Computed values

compound, system, method, remark, binding energy (positive if bound) relative to 2 separate atoms of interstitial H 6.3 Å into the amorphous In3GaZn2O8 (Fermi level at the VBM of amorphous In3GaZn2O8) [eV], binding energy (positive if bound) relative to 2 separate atoms of interstitial H 6.3 Å into the amorphous In3GaZn2O8 (Fermi level at mid-gap of amorphous In3GaZn2O8) [eV]
an O vacancy with added 2 H near the interface of amorphous HfO2 on amorphous In3GaZn2O8, 2.9 Å into the amorphous In3GaZn2O8 from interface 1, HSE, one site in one model; includes a wider rearrangement of the stack; a lower structure may be missing; the passivant doesn't stay bonded at the defect; not checked against measurements, -1.13, -1.13